Computed values

Al6RhSr [P4/mmm, #123] by r2SCAN => phonon contribution to the basal-plane electrical resistivity at 300 K 11.65 μΩ cm, ρ_c (phonon-limited, 300 K) 24.59 μΩ cm, electron-phonon mass enhancement parameter λ 0.335, electron mean free path at 300 K 11.19 nm
AsCTi2 [R-3m, #166] by r2SCAN => phonon contribution to the basal-plane electrical resistivity at 300 K 30.03 μΩ cm, ρ_c (phonon-limited, 300 K) 246.0 μΩ cm, electron-phonon mass enhancement parameter λ 0.670, electron mean free path at 300 K 3.086 nm
tricopper silicide [P4/mmm, #123] by PBEsol => phonon contribution to the basal-plane electrical resistivity at 300 K 5.699 μΩ cm, ρ_c (phonon-limited, 300 K) 6.632 μΩ cm, electron-phonon mass enhancement parameter λ 0.293, electron mean free path at 300 K 16.12 nm; vs expt.: Cu3Si (phase not stated): resistivity = 53 μΩ cm (film, 293 K)
PtSiTi [P6_3mc, #186] by r2SCAN (remark: doubtful) => phonon contribution to the basal-plane electrical resistivity at 300 K 43.20 μΩ cm, ρ_c (phonon-limited, 300 K) 103.4 μΩ cm, electron-phonon mass enhancement parameter λ 0.244, electron mean free path at 300 K 21.88 nm
Cu4Si2Ti3 [P-62m, #189] by PBEsol (remark: doubtful) => phonon contribution to the basal-plane electrical resistivity at 300 K 81.36 μΩ cm, ρ_c (phonon-limited, 300 K) 67.47 μΩ cm, electron-phonon mass enhancement parameter λ 0.271, electron mean free path at 300 K 3.954 nm
CaCuGe [P-6m2, #187], constrained to the SrCuGe lattice by PBEsol => phonon contribution to the basal-plane electrical resistivity at 300 K 15.84 μΩ cm, ρ_c (phonon-limited, 300 K) 59.27 μΩ cm, electron-phonon mass enhancement parameter λ 0.453, electron mean free path at 300 K 6.619 nm
Al3BaZn [I4mm, #107] by r2SCAN => phonon contribution to the basal-plane electrical resistivity at 300 K 18.37 μΩ cm, ρ_c (phonon-limited, 300 K) 42.93 μΩ cm, electron-phonon mass enhancement parameter λ 0.407, electron mean free path at 300 K 9.006 nm
NiMoP2 [P63/mmc] by r2SCAN => phonon contribution to the basal-plane electrical resistivity at 300 K 22.07 μΩ cm, ρ_c (phonon-limited, 300 K) 21.30 μΩ cm, electron-phonon mass enhancement parameter λ 0.253, electron mean free path at 300 K 11.41 nm
NbSbW2 [P4_2/mmc, #131] by r2SCAN => phonon contribution to the basal-plane electrical resistivity at 300 K 20.49 μΩ cm, ρ_c (phonon-limited, 300 K) 21.66 μΩ cm, electron-phonon mass enhancement parameter λ 0.544, electron mean free path at 300 K 5.278 nm
N4Ta3Zr [P-6m2, #187] by PBEsol => phonon contribution to the basal-plane electrical resistivity at 300 K 17.47 μΩ cm, ρ_c (phonon-limited, 300 K) 116.8 μΩ cm, electron-phonon mass enhancement parameter λ 0.252, electron mean free path at 300 K 13.98 nm
Ir6RuTi [P4/mmm, #123] by r2SCAN => phonon contribution to the basal-plane electrical resistivity at 300 K 15.78 μΩ cm, ρ_c (phonon-limited, 300 K) 14.73 μΩ cm, electron-phonon mass enhancement parameter λ 0.434, electron mean free path at 300 K 5.250 nm
Ge3IrSr [I4mm, #107] by PBEsol => phonon contribution to the basal-plane electrical resistivity at 300 K 29.34 μΩ cm, ρ_c (phonon-limited, 300 K) 19.75 μΩ cm, electron-phonon mass enhancement parameter λ 0.366, electron mean free path at 300 K 8.783 nm